crystal & space group & case & functional & remark & result \\
\hline
Al1 Sc1 & Pm$\bar{3}$m, #221 & interstitial He (He$_\text{i}$) diffusion & r2SCAN+rVV10 on rescaled r2SCAN geometries & not checked against measurements & migration barrier for 3D diffusion without ZPE correction 0.42 eV; 3D diffusion barrier with r2SCAN zero-point correction 0.40 eV \\
Al2 Au1 & Fm$\bar{3}$m, #225 & interstitial He (He$_\text{i}$) diffusion, along the migration path, He displaces a host Al atom and occupies its site & RPBE on rescaled r2SCAN geometries & not checked against measurements & migration barrier for 3D diffusion without ZPE correction 2.18 eV; 3D diffusion barrier with r2SCAN zero-point correction 2.15 eV \\
NbN & P-6m2 & C migration by the interstitial mechanism, at rest C takes a site of N and pushes that atom out & r²SCAN & not checked against measurements & migration barrier for 3D diffusion without ZPE correction 2.86 eV; 3D migration energy barrier E$_m$ with zero-point correction 2.81 eV \\
C1 Ta2 & P$\bar{3}$m1, #164 & interstitial B (B$_\text{i}$) diffusion & RPBE on rescaled r2SCAN geometries & not checked against measurements; a lower path may have been missed & migration barrier for 3D diffusion without ZPE correction 3.64 eV; 3D diffusion barrier with r2SCAN zero-point correction 3.60 eV \\
Ir1 Si1 & Pnma, #62 & interstitial He (He$_\text{i}$) diffusion, along the migration path, He displaces a host Si atom and occupies its site & RPBE on rescaled r2SCAN geometries & not checked against measurements; one hop wasn't confirmed by a DFT saddle, so a barrier may be higher & migration barrier for 3D diffusion without ZPE correction 1.47 eV; 3D diffusion barrier with r2SCAN zero-point correction 1.40 eV \\
Co1 Si2 & Fm$\bar{3}$m, #225 & interstitial P (P$_\text{i}$) diffusion, stable configuration: substitutional P on the Co sublattice plus the ejected Co atom & PBEsol on rescaled r2SCAN geometries & not checked against measurements; reaching this path from the most stable site may cost more & migration barrier for 3D diffusion without ZPE correction 2.63 eV; 3D diffusion barrier with r2SCAN zero-point correction 2.63 eV \\
TiAlN2 & I41/amd & Ar migration by the interstitial mechanism, at rest Ar takes a site of N and pushes that atom out & RPBE on rescaled r2SCAN geometries & not checked against measurements; the small cell strains the interstitial, raising its energy; the small cell strains the saddle, raising its energy & migration barrier for 3D diffusion without ZPE correction 2.34 eV; 3D diffusion barrier with r2SCAN zero-point correction 2.33 eV \\
C1 N1 Ti2 & I4$_1$/amd, #141 & interstitial O (O$_\text{i}$) diffusion, stable configuration: substitutional O on the N sublattice plus the ejected N atom & PBEsol on rescaled r2SCAN geometries & not checked against measurements; the lowest interstitial has a host atom off its site, which may take a high barrier to reach; in the undisturbed crystal it would dissolve less, bind to vacancies much more strongly and perhaps move faster; reaching this path from the most stable site may cost more & migration barrier for 3D diffusion without ZPE correction 2.11 eV; 3D diffusion barrier with r2SCAN zero-point correction 2.12 eV \\
N1 Ta1 & P$\bar{6}$2m, #189 & interstitial S (S$_\text{i}$) diffusion, stable configuration: substitutional S on the N sublattice plus the ejected N atom & PBEsol on rescaled r2SCAN geometries & not checked against measurements; the small cell strains the interstitial, raising its energy; the small cell strains the saddle, raising its energy; a lower path may have been missed & migration barrier for 3D diffusion without ZPE correction 5.19 eV; 3D diffusion barrier with r2SCAN zero-point correction 5.17 eV \\
Ni1 Si1 & Pnma, #62 & interstitial Br (Br$_\text{i}$) diffusion, stable configuration: substitutional Br on the Si sublattice plus the ejected Si atom & r2SCAN+rVV10 on rescaled r2SCAN geometries & not checked against measurements; the small cell strains the interstitial, raising its energy; the small cell strains the saddle, raising its energy; reaching this path from the most stable site may cost more & migration barrier for 3D diffusion without ZPE correction 2.29 eV; 3D diffusion barrier with r2SCAN zero-point correction 2.29 eV \\
Mo3 Si1 & Pm$\bar{3}$n, #223 & interstitial P (P$_\text{i}$) diffusion & PBEsol on rescaled r2SCAN geometries & not checked against measurements & migration barrier for 3D diffusion without ZPE correction 0.13 eV; 3D diffusion barrier with r2SCAN zero-point correction 0.11 eV \\
W & Pm$\bar{3}$n, #223 & interstitial Cl (Cl$_\text{i}$) diffusion & RPBE on rescaled r2SCAN geometries & not checked against measurements & migration barrier for 3D diffusion without ZPE correction 0.96 eV; 3D diffusion barrier with r2SCAN zero-point correction 0.94 eV \\